Computed values

Compound  Case  Theory  Remark  -1/-2 trap level above the valence band edge of 4H-SiC [eV]
a C dangling bond (backed by three Si) with B in place of the C near the interface of SiO2 on the polar faces of 4H-SiC  0.9 Å into the 4H-SiC from interface 2, the C face, (000-1), of 4H-SiC against SiO2  HISS  one site in one model; one charge is only metastable; the same calculation in HSE06 missed its lab check  4.39